Relaxed structures from a DFT study of these cases:
- As on Ga's site with added H near the interface of Al2O3 on cation-terminated In0.5Ga0.5As(001)
- As on Ga's site near the interface of Al2O3 on cation-terminated In0.5Ga0.5As(001)

They can include metastable forms and reference structures, such as a clean host or a free molecule. Learned potentials proposed many of the starting structures, and made any amorphous part.

A periodic cell (Al58As49Ga27H3In28O98, net moment 1 μB), relaxed in r2SCAN:
263
Lattice="11.849 0 0 0 11.7451 0 0.4268 0.5867 31.418" pbc="T T T"
In 6.545 5.632 0.021
In 0.472 0.121 0.057
Ga 9.112 3.142 0.1
O 7.9 10.605 0.128
Ga 2.676 3.313 0.237
In 11.451 6.606 0.268
In 6.153 0.066 0.458
Ga 8.995 9.281 0.847
Ga 2.924 9.175 0.859
As 4.409 4.733 1.513
As 7.675 1.811 1.658
As 10.284 4.71 1.659
As 7.562 7.466 1.746
As 1.706 1.664 1.823
As 1.574 7.462 1.824
As 10.574 10.776 1.887
As 4.45 10.624 2.007
In 0.076 3.214 3.12
In 5.951 3.264 3.079
Ga 9.048 0.362 3.225
Ga 3.135 6.076 3.185
Ga 8.913 6.069 3.243
In 6.028 8.957 3.286
In 0.11 9.106 3.315
Ga 3.034 0.341 3.393
As 1.726 4.622 4.629
As 7.671 10.53 4.623
As 4.496 1.784 4.716
As 10.344 1.828 4.714
As 7.556 4.617 4.692
As 4.369 7.577 4.731
As 10.334 7.554 4.674
As 1.72 10.532 4.79
In 6.068 0.228 6.134
In 0.135 6.106 6.117
Ga 8.996 9.058 6.124
In 11.921 0.292 6.161
Ga 3.074 3.2 6.154
Ga 8.957 3.213 6.185
In 6.011 6.119 6.171
Ga 3.061 9.062 6.229
As 1.71 1.731 7.622
As 7.632 1.703 7.642
As 4.422 4.648 7.639
As 10.368 4.663 7.617
As 1.692 7.572 7.647
As 7.622 7.614 7.608
As 4.457 10.532 7.639
As 10.351 10.513 7.608
Ga 3.066 0.249 9.083
Ga 8.996 0.217 9.088
In 6.03 3.18 9.1
In 11.944 3.172 9.103
Ga 3.068 6.105 9.097
Ga 9.014 6.154 9.055
In 6.025 9.048 9.119
In 11.935 9.049 9.1
As 7.656 4.688 10.514
As 4.432 1.704 10.557
As 10.377 1.651 10.562
As 1.684 4.667 10.559
As 4.446 7.537 10.576
As 10.354 7.577 10.586
As 1.698 10.516 10.551
As 7.637 10.504 10.576
Ga 9.022 3.199 11.937
In 6.053 0.253 12.025
Ga 3.052 3.185 11.98
Ga 3.046 9.009 11.983
In 6.106 6.127 12.066
In 11.963 6.12 12.075
Ga 8.976 9.024 12.057
In 11.944 11.92 12.089
As 7.631 1.825 13.422
As 4.464 4.62 13.438
As 4.463 10.431 13.404
As 1.701 1.733 13.456
As 10.392 4.564 13.481
As 7.708 7.535 13.614
As 1.675 7.629 13.553
As 10.312 10.445 13.566
Ga 3.064 11.906 14.759
Ga 9.013 0.395 14.852
Ga 3.131 6.115 14.859
In 5.958 3.134 14.988
In 11.979 3.159 15.034
In 6.078 9.082 14.981
Ga 9.094 5.949 15.051
In 11.752 8.85 15.144
As 1.558 10.63 16.212
As 4.506 1.388 16.32
As 1.935 4.574 16.336
As 7.424 10.937 16.333
As 4.46 7.576 16.41
As 10.419 1.62 16.502
As 7.625 4.482 16.499
As 10.315 7.256 16.732
As 9.376 10.127 17.446
Ga 2.8 9.009 17.498
Ga 3.12 2.837 17.623
In 6.325 6.343 17.75
In 0.509 5.99 17.947
Ga 8.882 2.837 17.989
H 8.255 8.05 18.014
In 0.458 0.435 18.057
O 1.469 7.855 18.169
In 6.039 0.476 18.355
O 7.361 8.086 18.413
O 1.618 2.157 18.566
O 7.867 1.512 18.935
O 4.374 3.304 18.944
H 9.639 3.729 19.009
O 2.73 9.953 19.112
O 8.686 10.292 19.191
O 3.452 6.03 19.505
O 4.288 0.689 19.633
O 5.686 10.234 19.61
O 0.722 4.732 19.688
Al 1.145 8.637 19.697
Al 7.191 9.322 19.721
Al 4.619 4.815 19.789
O 6.122 5.8 19.79
O 11.396 9.39 19.845
Al 1.161 3.046 20.023
O 11.692 11.83 20.009
Al 3.968 10.745 20.111
Al 10.219 10.756 20.195
Al 4.365 2.249 20.598
O 11.954 7.183 20.576
Al 8.04 1.516 20.757
O 11.497 2.59 20.8
O 6.288 2.209 20.893
Al 3.18 6.822 20.991
O 2.358 8.327 20.973
O 9.61 0.576 21.138
O 2.605 2.99 21.057
Al 0.509 5.625 21.185
O 7.214 8.25 21.17
Al 6.244 6.724 21.343
O 4.782 4.03 21.385
Al 10.974 8.46 21.408
O 8.583 3.151 21.491
O 9.556 9.679 21.475
Al 11.461 0.948 21.668
O 3.222 10.648 21.809
Al 10.322 3.367 21.915
Al 6.73 3.712 21.902
O 7.37 11.942 21.909
O 2.168 5.68 21.959
O 4.614 6.949 21.997
O 4.316 1.244 22.196
O 10.988 5.008 22.159
O 1.287 0.975 22.404
Al 3.092 4.112 22.43
O 6.969 5.462 22.353
O 9.883 7.469 22.467
Al 8.465 8.624 22.514
O 0.37 9.153 22.523
Al 2.198 9.278 22.46
Al 6.007 1.107 22.604
Al 9.007 11.51 22.809
Al 2.898 12.122 22.839
O 10.889 11.509 23.063
O 11.038 2.373 23.217
O 6.544 2.718 23.35
Al 10.311 6.087 23.459
O 1.635 3.791 23.607
O 2.912 8.133 23.643
O 4.184 4.78 23.696
O 8.545 10.009 23.711
Al 1.096 2.104 23.804
Al 3.838 6.59 23.81
O 7.608 7.72 23.833
Al 11.86 10.305 23.843
O 8.853 1.204 23.936
Al 7.313 6.013 24.035
O 1.846 10.385 24.083
O 8.997 5.211 24.219
O 6.192 0.48 24.371
O 2.826 1.325 24.371
O 11.782 6.405 24.418
Al 7.349 1.803 24.6
Al 1.208 5.147 24.726
O 5.304 6.824 24.752
Al 10.339 1.695 24.87
Al 2.437 9.018 25.103
Al 8.187 8.961 25.118
O 12.116 1.475 25.221
Al 5.075 4.68 25.237
O 6.84 4.807 25.235
O 11.051 9.587 25.231
O 2.657 5.972 25.255
O 6.371 9.56 25.407
O 9.492 7.591 25.55
Al 8.573 4.16 25.694
Al 11.431 7.804 25.7
O 10.266 3.374 25.762
Al 6.099 11.245 25.849
Al 3.727 1.487 25.889
Al 5.419 8.173 25.911
O 4.667 3.048 25.96
O 7.855 2.543 26.066
O 1.273 8.342 26.21
O 3.756 8.782 26.228
O 9.773 0.514 26.254
O 1.057 4.329 26.302
O 4.596 11.821 26.541
O 8.614 9.717 26.709
Al 10.306 10.527 26.699
Al 0.766 1.069 26.832
O 4.565 5.375 26.906
Al 2.65 5.125 27.016
O 11.169 6.587 27.038
Al 9.404 6.667 27.05
O 2.42 1.509 27.123
Al 11.44 3.682 27.079
O 6.605 7.483 27.087
O 12.121 11.195 27.056
O 8.762 5.051 27.246
O 6.97 12.069 27.199
Al 8.487 1.286 27.353
Al 2.626 8.114 27.599
Al 4.889 3.678 27.731
O 11.572 2.086 27.859
O 1.945 6.47 27.98
Al 7.656 8.844 28.045
Al 5.631 6.341 28.131
O 3.133 3.827 28.202
O 10.847 9.463 28.206
Al 12.134 6.219 28.438
O 4.194 7.571 28.406
Al 5.441 12.12 28.355
O 4.94 2.106 28.464
O 8.847 2.67 28.531
O 6.305 4.621 28.468
O 8.892 7.47 28.467
O 6.083 9.718 28.45
Al 12.234 10.433 28.615
Al 8.051 4.225 28.713
O 11.77 4.509 28.679
O 1.982 9.542 28.687
Al 3.106 1.97 28.758
O 9.258 12.05 28.801
O 3.737 11.916 29.149
Al 10.568 1.432 29.215
Al 5.215 8.572 29.436
Al 10.02 8.483 29.459
O 8.464 9.507 29.527
O 6.207 7.119 29.75
O 11.459 7.193 29.673
O 11.764 11.789 29.713
Al 3.045 10.487 29.764
Al 8.1 11.167 29.785
O 6.545 12.041 29.829
O 1.739 2.144 29.911
Al 0.654 3.548 30.015
O 8.35 4.751 30.43
O 10.909 2.688 30.563
O 4.195 9.389 30.585
H 4.139 3.257 30.678
O 1.506 4.66 31.065
O 10.482 8.816 31.181
O 2.152 10.787 31.248

A periodic cell (Al58As49Ga27H3In28O98, net moment 1 μB), relaxed in r2SCAN:
263
Lattice="11.849 0 0 0 11.7451 0 0.4268 0.5867 31.418" pbc="T T T"
In 6.541 5.633 0.025
In 0.468 0.123 0.061
Ga 9.108 3.143 0.104
O 7.898 10.609 0.131
Ga 2.672 3.312 0.24
In 11.448 6.61 0.273
In 6.151 0.07 0.462
Ga 2.922 9.179 0.865
Ga 8.991 9.285 0.85
As 4.407 4.734 1.518
As 7.675 1.812 1.665
As 10.283 4.712 1.663
As 7.561 7.468 1.75
As 1.705 1.664 1.828
As 1.573 7.463 1.829
As 10.573 10.777 1.892
As 4.451 10.626 2.012
In 0.076 3.215 3.123
In 5.951 3.266 3.084
Ga 9.049 0.362 3.231
Ga 3.135 6.077 3.19
Ga 8.913 6.069 3.246
In 6.028 8.957 3.289
In 0.11 9.108 3.319
Ga 3.035 0.343 3.397
As 1.728 4.622 4.633
As 7.673 10.528 4.629
As 4.498 1.785 4.72
As 10.346 1.828 4.72
As 7.558 4.618 4.698
As 4.371 7.577 4.737
As 10.336 7.554 4.677
As 1.722 10.532 4.795
In 6.072 0.229 6.137
In 0.137 6.107 6.12
Ga 8.998 9.055 6.129
In 11.925 0.292 6.167
Ga 3.076 3.2 6.158
Ga 8.959 3.212 6.19
In 6.014 6.121 6.176
Ga 3.064 9.062 6.233
As 1.715 1.731 7.628
As 7.636 1.701 7.648
As 4.427 4.646 7.643
As 10.372 4.662 7.621
As 7.629 7.609 7.617
As 4.463 10.533 7.642
As 10.352 10.512 7.612
As 1.695 7.571 7.65
Ga 9 0.216 9.094
Ga 3.076 0.251 9.087
In 6.033 3.178 9.107
In 11.949 3.173 9.107
Ga 3.073 6.105 9.098
Ga 9.016 6.142 9.067
In 11.934 9.045 9.102
In 6.038 9.054 9.12
As 7.664 4.67 10.532
As 1.701 10.516 10.543
As 4.442 1.702 10.57
As 10.381 1.654 10.568
As 1.693 4.666 10.562
As 4.462 7.535 10.568
As 10.358 7.568 10.592
As 7.644 10.508 10.587
In 6.074 0.266 12.046
Ga 3.061 3.189 11.989
Ga 9.02 3.175 11.968
Ga 3.059 9.012 11.961
In 6.111 6.122 12.066
In 11.969 6.112 12.079
Ga 8.98 9.016 12.06
In 11.958 11.927 12.082
As 4.475 4.62 13.449
As 4.46 10.439 13.385
As 1.705 1.741 13.463
As 7.656 1.798 13.485
As 10.395 4.562 13.493
As 1.709 7.62 13.524
As 10.326 10.448 13.548
As 7.689 7.55 13.62
Ga 3.093 11.925 14.753
Ga 9.026 0.321 14.913
Ga 3.153 6.128 14.87
In 11.951 3.126 15.05
In 5.985 3.162 15.016
Ga 9.054 5.946 15.028
In 6.014 9.069 14.989
In 11.834 8.912 15.081
As 1.608 10.652 16.22
As 4.542 1.391 16.325
As 1.944 4.541 16.305
As 7.419 10.85 16.344
As 10.415 1.579 16.534
As 7.64 4.525 16.535
As 4.469 7.534 16.451
As 10.507 7.181 16.6
H 10.247 10.481 17.38
Ga 2.839 9.024 17.511
As 9.039 9.481 17.528
Ga 3.135 2.823 17.631
In 6.491 6.488 17.806
Ga 8.886 2.83 17.998
In 0.682 5.981 18.004
In 0.487 0.432 18.072
O 1.485 7.892 18.18
In 6.036 0.449 18.383
O 7.265 8.264 18.376
O 1.618 2.168 18.574
O 7.858 1.509 18.936
O 4.369 3.336 18.94
H 9.647 3.712 19.022
O 2.704 9.987 19.123
O 8.661 10.242 19.192
O 3.41 6.041 19.515
O 4.235 0.736 19.617
O 0.721 4.729 19.719
Al 1.151 8.681 19.704
Al 7.11 9.313 19.745
O 5.654 10.321 19.688
Al 4.62 4.854 19.769
O 6.115 5.836 19.8
O 11.372 9.379 19.821
Al 1.159 3.04 20.041
O 11.683 11.815 20.006
Al 3.931 10.8 20.132
Al 10.19 10.747 20.17
Al 4.361 2.28 20.593
O 11.966 7.192 20.582
Al 8.033 1.524 20.759
O 11.489 2.586 20.805
O 6.281 2.22 20.89
Al 3.166 6.839 21.005
O 2.359 8.353 20.982
O 9.601 0.575 21.125
O 2.602 3.001 21.069
Al 0.503 5.637 21.209
O 7.189 8.265 21.208
O 4.778 4.056 21.372
Al 6.234 6.736 21.361
Al 10.967 8.466 21.404
O 8.578 3.157 21.49
O 9.562 9.695 21.491
Al 11.449 0.937 21.66
O 3.196 10.676 21.824
Al 10.315 3.371 21.92
Al 6.718 3.725 21.9
O 7.366 11.955 21.913
O 2.161 5.697 21.979
O 4.6 6.956 22.009
O 4.313 1.262 22.191
O 10.979 5.014 22.166
O 1.273 0.99 22.402
Al 3.089 4.126 22.435
O 6.963 5.47 22.364
O 9.877 7.474 22.466
Al 8.459 8.633 22.521
O 0.36 9.171 22.515
Al 2.188 9.296 22.476
Al 6.001 1.117 22.602
Al 9.001 11.511 22.806
Al 2.89 12.155 22.837
O 10.881 11.523 23.07
O 11.028 2.388 23.228
O 6.538 2.728 23.349
Al 10.302 6.095 23.466
O 1.625 3.801 23.609
O 4.18 4.786 23.701
O 2.903 8.143 23.652
O 8.536 10.016 23.719
Al 1.073 2.118 23.804
Al 3.829 6.598 23.816
O 7.608 7.724 23.847
Al 11.846 10.31 23.846
O 8.847 1.209 23.936
Al 7.309 6.017 24.044
O 1.825 10.385 24.1
O 8.992 5.215 24.227
O 6.183 0.49 24.372
O 2.816 1.34 24.372
O 11.774 6.413 24.422
Al 7.343 1.811 24.597
Al 1.2 5.155 24.731
O 5.295 6.83 24.76
Al 10.329 1.698 24.874
Al 2.424 9.022 25.115
Al 8.181 8.967 25.125
O 12.107 1.48 25.225
Al 5.069 4.689 25.243
O 6.834 4.813 25.244
O 11.04 9.59 25.235
O 2.651 5.977 25.261
O 6.362 9.567 25.414
O 9.488 7.595 25.56
Al 8.567 4.163 25.701
Al 11.422 7.808 25.709
O 10.258 3.377 25.771
Al 6.09 11.253 25.849
Al 3.718 1.495 25.89
Al 5.41 8.18 25.918
O 4.659 3.055 25.965
O 7.847 2.546 26.067
O 1.262 8.344 26.223
O 3.746 8.786 26.238
O 9.765 0.517 26.257
O 1.05 4.333 26.306
O 4.587 11.828 26.541
O 8.607 9.721 26.717
Al 10.298 10.531 26.704
Al 0.759 1.071 26.834
O 4.558 5.38 26.913
Al 2.643 5.127 27.021
O 11.163 6.585 27.044
O 2.412 1.512 27.126
Al 11.435 3.684 27.084
Al 9.398 6.668 27.057
O 6.596 7.488 27.094
O 12.113 11.198 27.062
O 6.962 12.072 27.202
O 8.753 5.053 27.253
Al 8.479 1.289 27.355
Al 2.619 8.115 27.608
Al 4.882 3.681 27.736
O 11.567 2.088 27.864
O 1.94 6.471 27.988
Al 5.623 6.345 28.138
Al 7.649 8.847 28.051
O 3.125 3.828 28.208
O 10.841 9.464 28.211
Al 12.128 6.22 28.444
O 4.187 7.574 28.416
Al 5.436 12.122 28.359
O 4.934 2.109 28.468
O 8.837 2.671 28.536
O 6.297 4.624 28.476
O 8.885 7.472 28.474
O 6.078 9.722 28.46
Al 12.227 10.435 28.619
Al 8.043 4.226 28.72
O 11.765 4.51 28.685
O 1.975 9.544 28.695
Al 3.1 1.971 28.761
O 9.252 12.052 28.803
Al 10.562 1.433 29.218
O 3.732 11.918 29.151
Al 5.21 8.576 29.444
Al 10.014 8.485 29.464
O 8.458 9.508 29.535
O 11.452 7.194 29.679
O 11.757 11.79 29.718
O 6.202 7.122 29.757
Al 3.04 10.49 29.77
Al 8.094 11.169 29.788
O 6.541 12.045 29.833
O 1.735 2.145 29.917
Al 0.65 3.548 30.019
O 8.345 4.752 30.436
O 10.904 2.689 30.568
O 4.191 9.393 30.592
H 4.138 3.26 30.683
O 1.501 4.66 31.071
O 10.48 8.819 31.185
O 2.149 10.791 31.256

A periodic cell (Al58As49Ga27H3In28O98, net moment 1 μB), relaxed in r2SCAN:
263
Lattice="11.849 0 0 0 11.7451 0 0.4268 0.5867 31.418" pbc="T T T"
In 6.535 5.636 0.013
In 0.471 0.123 0.051
Ga 9.103 3.146 0.096
O 7.887 10.602 0.134
Ga 2.669 3.319 0.236
In 11.444 6.604 0.264
In 6.142 0.066 0.462
Ga 8.985 9.279 0.847
Ga 2.916 9.171 0.852
As 4.401 4.739 1.512
As 7.666 1.813 1.656
As 10.273 4.712 1.658
As 7.549 7.466 1.743
As 1.698 1.666 1.819
As 1.563 7.462 1.823
As 10.566 10.777 1.88
As 4.437 10.622 2.005
In 0.064 3.212 3.116
In 5.94 3.265 3.075
Ga 9.039 0.36 3.22
Ga 3.124 6.076 3.184
Ga 8.9 6.069 3.239
In 6.014 8.955 3.282
In 0.097 9.108 3.311
Ga 3.021 0.341 3.39
As 1.715 4.62 4.625
As 7.659 10.527 4.618
As 4.483 1.784 4.713
As 10.332 1.826 4.712
As 7.543 4.618 4.69
As 4.356 7.578 4.732
As 10.319 7.556 4.67
As 1.706 10.534 4.788
In 6.056 0.225 6.126
In 0.122 6.107 6.108
Ga 8.978 9.054 6.123
In 11.908 0.292 6.162
Ga 3.059 3.197 6.152
Ga 8.943 3.211 6.18
In 5.998 6.118 6.17
Ga 3.046 9.063 6.225
As 1.695 1.731 7.626
As 7.616 1.701 7.637
As 4.405 4.648 7.636
As 10.358 4.661 7.607
As 1.673 7.574 7.641
As 7.608 7.609 7.614
As 4.443 10.534 7.633
As 10.332 10.513 7.605
Ga 3.055 0.247 9.083
Ga 8.98 0.218 9.085
In 6.009 3.174 9.094
In 11.926 3.174 9.103
Ga 3.046 6.106 9.088
Ga 9.004 6.139 9.054
In 6.004 9.047 9.116
In 11.91 9.045 9.095
As 7.653 4.661 10.509
As 1.677 10.512 10.541
As 4.413 1.707 10.562
As 10.36 1.653 10.562
As 1.664 4.675 10.558
As 4.419 7.534 10.569
As 10.344 7.561 10.588
As 7.618 10.505 10.568
In 6.048 0.264 12.025
Ga 3.032 3.199 11.98
Ga 8.999 3.172 11.962
In 6.097 6.115 12.025
Ga 3.002 8.993 11.977
Ga 8.959 9.018 12.035
In 11.951 6.113 12.096
In 11.949 11.937 12.079
As 4.481 4.613 13.423
As 4.406 10.453 13.358
As 1.67 1.774 13.474
As 7.625 1.796 13.47
As 10.351 4.569 13.498
As 10.298 10.458 13.521
As 1.642 7.635 13.589
As 7.653 7.552 13.579
Ga 3.073 11.956 14.744
Ga 3.16 6.121 14.835
Ga 8.993 0.316 14.883
In 6.022 9.127 14.915
In 5.924 3.104 15.017
Ga 8.984 5.955 15.015
In 11.87 3.117 15.08
In 11.694 8.929 15.155
As 2.033 4.432 16.238
As 1.535 10.685 16.183
As 7.496 10.767 16.33
As 4.6 1.256 16.357
As 4.451 7.625 16.407
As 7.585 4.497 16.502
As 10.363 1.548 16.553
As 10.564 6.981 16.603
H 8.559 9.809 16.792
Ga 2.813 9.123 17.478
Ga 3.186 2.695 17.623
In 6.387 6.455 17.718
Ga 8.884 2.875 18.01
In 0.462 0.424 18.086
In 1.445 5.876 18.205
O 1.503 7.924 18.16
O 7.6 8.069 18.379
In 6.249 12.019 18.413
O 1.646 2.126 18.597
As 9.351 7.409 18.634
O 4.355 3.334 18.938
O 7.866 1.594 18.964
H 9.659 3.795 18.988
O 2.666 10.061 19.097
O 8.47 10.522 19.317
O 3.307 6.013 19.5
O 4.413 0.684 19.63
O 5.623 10.112 19.554
O 6.018 5.913 19.742
Al 1.14 8.717 19.687
Al 7.236 9.348 19.683
O 0.765 4.689 19.78
Al 4.592 4.845 19.771
O 11.36 9.395 19.783
O 11.587 11.816 19.978
Al 1.18 2.99 20.078
Al 3.978 10.76 20.093
Al 10.05 10.757 20.11
Al 4.419 2.259 20.585
O 12.022 7.209 20.596
Al 8.039 1.539 20.782
O 11.494 2.572 20.82
O 6.298 2.267 20.921
O 2.396 8.389 20.936
Al 3.146 6.856 21.029
O 2.634 2.966 21.077
O 9.594 0.624 21.197
Al 0.495 5.639 21.233
O 7.233 8.261 21.15
Al 6.24 6.766 21.326
O 4.768 4.086 21.364
Al 10.982 8.493 21.384
O 8.585 3.185 21.514
O 9.596 9.697 21.492
Al 11.424 0.908 21.651
O 3.232 10.686 21.798
Al 10.324 3.367 21.933
Al 6.759 3.742 21.926
O 7.35 11.986 21.941
O 2.172 5.698 21.99
O 4.604 6.953 21.972
O 4.322 1.283 22.196
O 10.974 5.017 22.172
O 6.963 5.499 22.336
O 1.266 0.974 22.387
Al 3.105 4.109 22.433
O 9.905 7.489 22.459
Al 8.48 8.649 22.495
O 0.388 9.204 22.48
Al 2.212 9.317 22.452
Al 6.001 1.146 22.633
Al 8.997 11.544 22.825
Al 2.897 12.162 22.815
O 10.881 11.541 23.108
O 11.038 2.407 23.251
O 6.535 2.76 23.381
Al 10.293 6.109 23.466
O 1.636 3.794 23.598
O 2.911 8.137 23.619
O 4.193 4.779 23.702
O 8.54 10.033 23.705
Al 1.064 2.112 23.791
Al 3.834 6.59 23.821
O 7.623 7.745 23.82
Al 11.861 10.316 23.834
O 8.84 1.234 23.962
Al 7.28 6.048 24.036
O 1.847 10.385 24.082
O 8.977 5.234 24.22
O 6.174 0.517 24.395
O 2.817 1.329 24.362
O 11.779 6.413 24.412
Al 7.339 1.832 24.626
Al 1.204 5.153 24.717
O 5.326 6.857 24.715
Al 10.338 1.707 24.88
Al 2.436 9.015 25.089
Al 8.193 8.98 25.105
O 12.117 1.494 25.231
Al 5.082 4.635 25.231
O 6.834 4.822 25.234
O 2.654 5.985 25.242
O 11.056 9.59 25.223
O 6.375 9.579 25.403
O 9.497 7.602 25.545
Al 8.569 4.181 25.694
Al 11.432 7.811 25.695
O 10.259 3.39 25.773
Al 3.717 1.473 25.884
Al 5.426 8.188 25.894
Al 6.098 11.258 25.857
O 4.671 3.025 25.964
O 7.844 2.569 26.093
O 1.275 8.344 26.203
O 3.757 8.779 26.211
O 9.772 0.527 26.266
O 1.06 4.338 26.296
O 4.59 11.816 26.553
O 8.617 9.727 26.703
Al 10.309 10.535 26.692
Al 0.764 1.076 26.836
O 4.566 5.37 26.881
Al 2.65 5.13 27.008
O 11.169 6.594 27.034
Al 9.404 6.679 27.045
O 2.42 1.511 27.126
Al 11.443 3.69 27.077
O 6.604 7.491 27.073
O 12.121 11.201 27.052
O 8.754 5.068 27.247
O 6.967 12.081 27.206
Al 8.485 1.299 27.363
Al 2.626 8.118 27.587
Al 4.887 3.677 27.732
O 11.575 2.096 27.864
O 1.947 6.475 27.971
Al 7.656 8.855 28.037
Al 5.63 6.345 28.112
O 3.133 3.833 28.197
O 10.846 9.471 28.204
Al 12.135 6.228 28.433
O 4.194 7.571 28.391
O 6.08 9.721 28.445
Al 5.435 12.124 28.36
O 4.938 2.111 28.476
O 8.856 2.683 28.541
O 6.301 4.626 28.46
O 8.89 7.482 28.462
Al 12.233 10.44 28.61
Al 8.049 4.234 28.71
O 11.772 4.518 28.677
O 1.982 9.546 28.677
Al 3.104 1.975 28.759
O 9.25 12.064 28.814
Al 10.562 1.446 29.215
O 3.732 11.921 29.155
Al 5.212 8.572 29.427
Al 10.017 8.492 29.456
O 8.461 9.515 29.523
O 6.204 7.12 29.738
O 11.461 7.203 29.668
O 11.763 11.797 29.707
Al 3.042 10.487 29.76
Al 8.094 11.172 29.789
O 6.537 12.041 29.834
O 1.739 2.155 29.913
Al 0.651 3.556 30.013
O 8.342 4.759 30.429
O 10.908 2.697 30.566
O 4.19 9.385 30.579
H 4.136 3.267 30.679
O 1.5 4.669 31.066
O 10.471 8.813 31.181
O 2.144 10.782 31.242
